Relaxed structures from a DFT study of the Ga vacancy at the perfect basal screw dislocation in GaN (P63mc)

They can include metastable forms and reference structures, such as a clean host or a free molecule. Learned potentials proposed many of the starting structures, and made any amorphous part.

The defect in the perfect supercell (Ga287N288, charge +1), relaxed in r2SCAN:
575
Lattice="16.5425 -15.5511 0 16.5425 15.5511 0 0 0 12.7345" pbc="T T T"
Ga 14.693 -12.94 0.019
Ga 12.863 -10.365 -0.001
N 12.868 -8.416 -0.001
N 23.893 -8.429 -0.001
Ga 9.197 -7.783 0
Ga 14.707 -7.776 0
N 9.2 -5.83 0
N 14.709 -5.824 -0.001
N 20.22 -5.832 -0.001
N 25.733 -5.832 0
Ga 7.366 -5.195 0.002
Ga 12.872 -5.187 0
Ga 18.383 -5.189 -0.001
Ga 23.893 -5.192 0
N 7.367 -3.243 0.002
N 12.872 -3.234 0
N 18.384 -3.236 -0.001
N 23.896 -3.239 0
N 29.41 -3.237 0.001
Ga 9.207 -2.601 0.001
Ga 14.71 -2.595 0
Ga 20.221 -2.598 0
Ga 25.731 -2.6 0.001
Ga 3.743 -2.499 0.008
N 9.206 -0.649 0
N 14.709 -0.642 0
N 20.221 -0.643 0
N 25.733 -0.646 0
N 31.229 -0.648 0.012
Ga 7.376 -0.013 0.002
Ga 12.872 -0.004 0
Ga 18.383 -0.004 0
Ga 23.893 -0.007 0
Ga 29.374 0 0.017
N 7.357 1.936 -0.001
N 12.868 1.95 0
N 23.896 1.947 0
N 29.406 1.949 -0.001
N 18.382 1.951 0
Ga 9.194 2.584 0
Ga 14.707 2.588 0
Ga 20.22 2.587 0
Ga 25.732 2.587 0
N 9.188 4.536 -0.001
N 14.706 4.545 0
N 20.221 4.543 0.001
N 25.735 4.539 0
Ga 7.348 5.168 -0.001
Ga 12.865 5.176 0.001
Ga 18.383 5.179 0.001
Ga 23.897 5.177 0.001
N 12.866 7.131 0.001
N 18.386 7.139 0.002
N 23.9 7.132 0.001
Ga 9.187 7.764 0
Ga 14.702 7.763 0.005
Ga 20.229 7.761 0.003
N 14.702 9.722 0.005
N 20.236 9.719 0.004
Ga 12.859 10.357 0.004
Ga 18.418 10.352 0.031
N 18.444 12.349 0.023
Ga 14.696 12.948 0.023
Ga 4.6 -0.053 1.522
N 15.609 -13.601 1.59
Ga 17.462 -12.997 1.562
N 11.949 -11.01 1.591
N 17.455 -11.02 1.59
Ga 15.628 -10.37 1.593
Ga 21.134 -10.381 1.585
N 10.113 -8.42 1.592
N 15.624 -8.418 1.59
N 21.137 -8.428 1.589
Ga 11.951 -7.779 1.592
Ga 17.465 -7.785 1.588
Ga 22.974 -7.787 1.59
N 6.441 -5.827 1.593
N 11.954 -5.827 1.592
N 17.465 -5.83 1.59
N 22.977 -5.833 1.591
Ga 10.118 -5.191 1.593
Ga 15.629 -5.188 1.591
Ga 21.138 -5.192 1.591
Ga 26.648 -5.194 1.593
N 4.612 -3.226 1.59
N 10.117 -3.238 1.594
N 15.628 -3.235 1.591
N 21.139 -3.238 1.591
N 26.651 -3.24 1.592
Ga 6.46 -2.605 1.596
Ga 11.956 -2.597 1.593
Ga 17.466 -2.596 1.591
Ga 22.976 -2.6 1.592
Ga 28.485 -2.603 1.598
N 0.858 -0.676 1.636
N 6.451 -0.656 1.587
N 11.954 -0.644 1.593
N 17.465 -0.642 1.592
N 22.977 -0.646 1.592
N 28.481 -0.649 1.601
Ga 10.118 -0.007 1.594
Ga 15.627 -0.004 1.592
Ga 21.138 -0.006 1.592
Ga 26.642 -0.006 1.596
Ga 32.178 0.003 1.601
N 4.583 1.902 1.566
N 10.11 1.946 1.592
N 21.139 1.949 1.592
N 26.651 1.946 1.592
N 15.625 1.951 1.592
Ga 6.425 2.568 1.583
Ga 11.949 2.586 1.592
Ga 17.464 2.588 1.592
Ga 22.977 2.585 1.592
Ga 28.484 2.591 1.596
N 6.427 4.522 1.589
N 11.947 4.539 1.592
N 17.464 4.544 1.592
N 22.979 4.539 1.592
Ga 10.108 5.175 1.592
Ga 15.625 5.177 1.593
Ga 21.142 5.175 1.594
Ga 26.653 5.179 1.592
N 10.108 7.128 1.592
N 15.627 7.134 1.594
N 21.144 7.131 1.595
Ga 11.945 7.766 1.594
Ga 17.465 7.767 1.595
Ga 22.983 7.768 1.594
N 11.947 9.721 1.594
N 17.468 9.727 1.594
Ga 15.625 10.357 1.597
Ga 21.151 10.363 1.593
N 15.628 12.304 1.589
Ga 17.463 12.983 1.605
N 3.68 -0.652 3.138
Ga 1.833 -0.005 3.122
N 18.376 -13.609 3.172
Ga 14.701 -12.962 3.183
N 14.703 -11.011 3.182
N 20.22 -11.03 3.176
Ga 12.867 -10.37 3.183
Ga 18.38 -10.383 3.172
N 12.869 -8.419 3.183
N 18.383 -8.427 3.18
N 23.893 -8.428 3.181
Ga 9.196 -7.783 3.184
Ga 14.708 -7.779 3.182
Ga 20.219 -7.785 3.181
N 9.197 -5.83 3.184
N 14.709 -5.826 3.183
N 20.221 -5.832 3.182
N 25.732 -5.832 3.185
Ga 7.363 -5.194 3.187
Ga 12.873 -5.188 3.184
Ga 18.384 -5.19 3.181
Ga 23.893 -5.194 3.183
N 7.362 -3.241 3.189
N 12.872 -3.235 3.185
N 18.384 -3.236 3.183
N 23.895 -3.24 3.184
N 29.413 -3.239 3.184
Ga 3.679 -2.603 3.182
Ga 9.201 -2.599 3.186
Ga 14.71 -2.596 3.183
Ga 20.221 -2.598 3.183
Ga 25.731 -2.601 3.185
N 9.193 -0.646 3.184
N 14.709 -0.642 3.184
N 20.221 -0.644 3.184
N 25.731 -0.647 3.187
N 31.231 -0.645 3.189
Ga 7.356 -0.007 3.186
Ga 12.871 -0.005 3.185
Ga 18.383 -0.005 3.184
Ga 23.892 -0.007 3.185
Ga 29.402 -0.003 3.191
N 7.347 1.942 3.18
N 12.867 1.949 3.184
N 18.382 1.95 3.184
N 23.895 1.947 3.184
N 29.405 1.948 3.184
Ga 3.669 2.565 3.167
Ga 9.188 2.584 3.182
Ga 14.706 2.587 3.184
Ga 20.22 2.586 3.184
Ga 25.731 2.586 3.185
N 9.188 4.536 3.183
N 14.705 4.541 3.184
N 20.221 4.541 3.185
N 25.735 4.539 3.184
Ga 7.348 5.17 3.18
Ga 12.866 5.176 3.184
Ga 18.384 5.178 3.185
Ga 23.897 5.177 3.184
N 12.867 7.131 3.184
N 18.385 7.135 3.185
N 23.899 7.131 3.185
Ga 9.187 7.765 3.183
Ga 14.704 7.766 3.186
Ga 20.224 7.769 3.184
N 14.707 9.721 3.186
N 20.226 9.727 3.181
Ga 12.867 10.359 3.185
Ga 18.387 10.36 3.19
N 18.389 12.306 3.185
Ga 14.707 12.956 3.182
N 15.624 -13.606 4.772
Ga 17.462 -12.966 4.757
N 11.948 -11.011 4.775
N 17.463 -11.015 4.771
Ga 15.626 -10.37 4.77
Ga 21.136 -10.381 4.767
N 10.113 -8.42 4.776
N 15.627 -8.419 4.773
N 21.137 -8.428 4.772
Ga 11.951 -7.779 4.774
Ga 17.465 -7.781 4.77
Ga 22.974 -7.787 4.773
N 6.438 -5.828 4.777
N 11.953 -5.827 4.775
N 17.465 -5.829 4.773
N 22.977 -5.833 4.775
Ga 10.117 -5.19 4.776
Ga 15.629 -5.187 4.774
Ga 21.139 -5.191 4.774
Ga 26.651 -5.193 4.775
N 4.598 -3.235 4.776
N 10.116 -3.237 4.777
N 15.628 -3.234 4.775
N 21.14 -3.238 4.775
N 26.654 -3.239 4.776
Ga 6.44 -2.601 4.776
Ga 11.954 -2.596 4.776
Ga 17.466 -2.596 4.774
Ga 22.976 -2.6 4.776
Ga 28.49 -2.6 4.775
N 0.929 -0.644 4.769
N 6.431 -0.649 4.774
N 11.95 -0.643 4.776
N 17.465 -0.642 4.776
N 22.977 -0.646 4.777
N 28.487 -0.647 4.781
Ga 4.598 -0.008 4.752
Ga 10.113 -0.006 4.776
Ga 15.627 -0.004 4.776
Ga 21.138 -0.006 4.776
Ga 26.649 -0.007 4.778
Ga 32.17 -0.007 4.765
N 4.59 1.939 4.768
N 10.107 1.947 4.774
N 21.139 1.948 4.776
N 26.651 1.946 4.776
N 15.625 1.951 4.776
Ga 6.431 2.583 4.771
Ga 11.947 2.586 4.775
Ga 17.463 2.587 4.776
Ga 22.976 2.585 4.776
Ga 28.486 2.588 4.774
N 6.431 4.533 4.774
N 11.946 4.539 4.776
N 17.463 4.543 4.776
N 22.978 4.54 4.776
Ga 10.107 5.175 4.775
Ga 15.624 5.177 4.776
Ga 21.14 5.177 4.776
Ga 26.653 5.178 4.775
N 10.109 7.129 4.775
N 15.626 7.132 4.777
N 21.141 7.133 4.777
Ga 11.946 7.767 4.776
Ga 17.463 7.767 4.777
Ga 22.981 7.768 4.776
N 11.949 9.722 4.777
N 17.464 9.723 4.778
Ga 15.626 10.361 4.775
Ga 21.145 10.36 4.775
N 15.63 12.316 4.775
Ga 17.467 12.957 4.767
Ga 1.846 0.001 6.333
N 18.378 -13.605 6.363
Ga 14.701 -12.959 6.355
N 14.706 -11.01 6.364
N 20.219 -11.018 6.365
Ga 12.867 -10.369 6.364
Ga 18.384 -10.368 6.356
N 12.87 -8.418 6.366
N 18.383 -8.42 6.363
N 23.894 -8.424 6.366
Ga 9.195 -7.782 6.367
Ga 14.708 -7.776 6.363
Ga 20.221 -7.783 6.364
N 9.196 -5.828 6.367
N 14.709 -5.825 6.365
N 20.222 -5.83 6.366
N 25.734 -5.831 6.367
Ga 7.361 -5.192 6.366
Ga 12.872 -5.187 6.366
Ga 18.384 -5.188 6.365
Ga 23.894 -5.193 6.367
N 7.356 -3.238 6.367
N 12.872 -3.234 6.367
N 18.384 -3.235 6.366
N 23.897 -3.239 6.367
N 29.415 -3.237 6.368
Ga 3.682 -2.599 6.366
Ga 9.198 -2.599 6.367
Ga 14.71 -2.595 6.367
Ga 20.221 -2.597 6.367
Ga 25.732 -2.601 6.367
N 3.681 -0.643 6.373
N 9.191 -0.646 6.367
N 14.707 -0.641 6.367
N 20.221 -0.643 6.368
N 25.733 -0.647 6.369
N 31.257 -0.643 6.373
Ga 7.357 -0.007 6.363
Ga 12.87 -0.004 6.367
Ga 18.383 -0.004 6.367
Ga 23.893 -0.007 6.368
Ga 29.411 -0.004 6.363
N 7.348 1.943 6.366
N 12.866 1.949 6.367
N 23.895 1.947 6.368
N 29.41 1.947 6.366
N 18.382 1.951 6.368
Ga 3.677 2.584 6.362
Ga 9.19 2.585 6.367
Ga 14.705 2.587 6.367
Ga 20.22 2.586 6.367
Ga 25.731 2.586 6.367
N 9.188 4.537 6.367
N 14.705 4.542 6.368
N 20.221 4.542 6.368
N 25.734 4.539 6.367
Ga 7.351 5.175 6.365
Ga 12.866 5.177 6.367
Ga 18.383 5.177 6.368
Ga 23.897 5.177 6.367
N 12.867 7.132 6.368
N 18.384 7.134 6.369
N 23.899 7.131 6.368
Ga 9.189 7.766 6.367
Ga 14.704 7.768 6.367
Ga 20.223 7.769 6.367
N 14.708 9.725 6.369
N 20.223 9.727 6.369
Ga 12.866 10.359 6.367
Ga 18.386 10.361 6.363
N 18.384 12.319 6.372
Ga 14.706 12.954 6.362
Ga 17.452 -12.938 7.935
N 15.623 -13.595 7.956
N 11.948 -11.011 7.957
N 17.462 -11.002 7.951
Ga 15.622 -10.36 7.952
Ga 21.138 -10.375 7.957
N 10.113 -8.42 7.958
N 15.626 -8.413 7.956
N 21.137 -8.425 7.958
Ga 11.951 -7.777 7.957
Ga 17.465 -7.776 7.955
Ga 22.976 -7.785 7.959
N 6.439 -5.827 7.959
N 11.952 -5.826 7.958
N 17.465 -5.825 7.957
N 22.977 -5.832 7.959
Ga 10.116 -5.189 7.958
Ga 15.628 -5.185 7.957
Ga 21.139 -5.19 7.958
Ga 26.65 -5.193 7.959
N 4.598 -3.233 7.963
N 10.115 -3.236 7.958
N 15.628 -3.233 7.958
N 21.14 -3.237 7.958
N 26.656 -3.238 7.96
Ga 6.446 -2.605 7.96
Ga 11.954 -2.596 7.958
Ga 17.466 -2.595 7.958
Ga 22.976 -2.599 7.959
Ga 28.49 -2.602 7.957
N 6.44 -0.652 7.964
N 0.922 -0.645 7.978
N 11.949 -0.643 7.959
N 17.465 -0.641 7.959
N 22.977 -0.645 7.96
N 28.494 -0.648 7.957
Ga 4.626 -0.005 7.96
Ga 10.113 -0.005 7.959
Ga 15.627 -0.003 7.959
Ga 21.138 -0.005 7.959
Ga 26.648 -0.007 7.957
Ga 32.163 0.014 7.953
N 4.591 1.94 7.965
N 10.107 1.947 7.959
N 21.139 1.949 7.96
N 26.653 1.946 7.958
N 15.625 1.952 7.959
Ga 6.437 2.586 7.959
Ga 11.947 2.586 7.959
Ga 17.463 2.589 7.96
Ga 22.976 2.586 7.959
Ga 28.485 2.59 7.953
N 6.431 4.534 7.958
N 11.947 4.54 7.96
N 17.464 4.546 7.961
N 22.978 4.541 7.96
Ga 10.108 5.176 7.959
Ga 15.624 5.178 7.959
Ga 21.14 5.178 7.959
Ga 26.652 5.179 7.957
N 10.109 7.13 7.959
N 15.626 7.136 7.96
N 21.141 7.135 7.96
Ga 11.946 7.768 7.959
Ga 17.463 7.766 7.957
Ga 22.982 7.768 7.959
N 11.949 9.724 7.96
N 17.465 9.728 7.959
Ga 15.623 10.359 7.957
Ga 21.149 10.359 7.956
N 15.629 12.32 7.963
Ga 17.46 12.946 7.952
Ga 1.955 0.084 9.39
N 18.375 -13.587 9.539
Ga 14.691 -12.937 9.531
N 14.701 -11 9.544
Ga 12.861 -10.364 9.547
Ga 18.382 -10.363 9.544
N 12.868 -8.415 9.549
N 18.384 -8.416 9.546
Ga 14.706 -7.773 9.548
Ga 20.222 -7.779 9.549
N 14.709 -5.823 9.549
N 20.222 -5.828 9.55
Ga 12.872 -5.186 9.549
Ga 18.384 -5.188 9.55
N 7.362 -3.241 9.549
N 12.872 -3.233 9.55
Ga 9.203 -2.599 9.55
Ga 12.872 -0.004 9.55
Ga 29.385 -0.001 9.544
N 29.409 1.947 9.548
Ga 25.732 2.587 9.55
N 25.735 4.539 9.55
Ga 14.703 7.766 9.55
Ga 18.395 10.333 9.54
Ga 14.704 12.949 9.546
N 20.219 -11.02 9.553
N 23.894 -8.426 9.551
Ga 9.196 -7.782 9.55
N 9.197 -5.829 9.551
N 25.733 -5.831 9.551
Ga 7.363 -5.194 9.55
Ga 23.894 -5.192 9.551
N 18.384 -3.235 9.55
N 23.896 -3.238 9.551
N 29.417 -3.233 9.555
Ga 3.7 -2.609 9.558
Ga 14.71 -2.595 9.55
Ga 20.221 -2.597 9.55
Ga 25.732 -2.6 9.551
N 3.687 -0.652 9.608
N 9.193 -0.646 9.552
N 14.708 -0.641 9.55
N 20.221 -0.643 9.551
N 25.735 -0.646 9.55
N 31.262 -0.643 9.557
Ga 7.359 -0.005 9.554
Ga 18.383 -0.004 9.551
Ga 23.894 -0.006 9.55
N 7.349 1.943 9.553
N 23.896 1.947 9.551
N 12.868 1.95 9.55
N 18.382 1.952 9.551
Ga 3.695 2.588 9.567
Ga 9.191 2.585 9.552
Ga 14.706 2.589 9.551
Ga 20.22 2.588 9.551
N 9.188 4.537 9.551
N 14.706 4.545 9.552
N 20.22 4.545 9.551
Ga 7.349 5.172 9.553
Ga 12.865 5.177 9.551
Ga 18.383 5.182 9.553
Ga 23.897 5.177 9.551
N 12.867 7.133 9.552
N 18.384 7.145 9.555
N 23.899 7.132 9.551
Ga 9.188 7.766 9.551
Ga 20.228 7.767 9.553
N 14.706 9.728 9.552
N 20.23 9.731 9.556
Ga 12.861 10.359 9.552
N 18.389 12.329 9.554
N 15.607 -13.581 11.135
Ga 17.456 -12.94 11.147
N 11.949 -11.01 11.14
N 17.45 -10.994 11.122
Ga 15.618 -10.356 11.137
Ga 21.137 -10.375 11.148
N 10.114 -8.42 11.142
N 15.622 -8.41 11.14
N 21.138 -8.424 11.14
Ga 11.951 -7.777 11.142
Ga 17.465 -7.78 11.142
Ga 22.975 -7.785 11.143
N 6.44 -5.826 11.144
N 11.954 -5.826 11.142
N 17.465 -5.828 11.141
N 22.977 -5.832 11.143
Ga 10.118 -5.19 11.142
Ga 15.628 -5.187 11.142
Ga 21.139 -5.191 11.143
Ga 26.648 -5.193 11.143
N 10.117 -3.237 11.141
N 15.627 -3.234 11.142
N 21.14 -3.237 11.142
N 26.654 -3.238 11.143
Ga 6.463 -2.606 11.144
Ga 11.956 -2.596 11.142
Ga 17.465 -2.596 11.142
Ga 22.976 -2.599 11.143
Ga 28.486 -2.599 11.145
N 6.449 -0.656 11.148
N 11.954 -0.643 11.142
N 17.465 -0.642 11.143
N 22.977 -0.645 11.142
N 28.491 -0.644 11.143
Ga 10.119 -0.006 11.142
Ga 15.627 -0.003 11.143
Ga 21.139 -0.005 11.143
Ga 26.644 -0.005 11.143
N 10.111 1.946 11.142
N 21.139 1.95 11.143
N 26.652 1.947 11.142
N 15.625 1.952 11.143
Ga 11.95 2.586 11.142
Ga 17.463 2.589 11.143
Ga 22.977 2.586 11.143
Ga 28.485 2.592 11.142
N 6.427 4.522 11.142
N 11.947 4.54 11.143
N 17.464 4.546 11.143
N 22.979 4.54 11.143
Ga 10.108 5.176 11.143
Ga 15.626 5.181 11.143
Ga 21.142 5.176 11.143
Ga 26.652 5.179 11.142
N 10.109 7.129 11.143
N 15.629 7.143 11.144
N 21.144 7.133 11.143
Ga 11.945 7.767 11.144
Ga 17.467 7.775 11.149
Ga 22.984 7.768 11.143
N 11.948 9.723 11.143
Ga 15.609 10.333 11.15
N 4.61 -3.225 11.151
Ga 31.971 0.081 11.166
N 4.587 1.9 11.16
Ga 6.43 2.569 11.15
N 17.473 9.757 11.156
Ga 21.151 10.361 11.153
N 15.628 12.327 11.152
Ga 17.483 12.705 11.174
Ga 4.601 -0.056 11.258
N 0.966 -0.495 11.387
N 1.67 -0.187 12.29
N 18.35 -13.534 12.697
N 14.703 -11 12.73
N 20.218 -11.022 12.73
Ga 18.376 -10.388 12.732
N 18.381 -8.428 12.73
Ga 20.217 -7.786 12.733
Ga 3.635 2.561 12.729
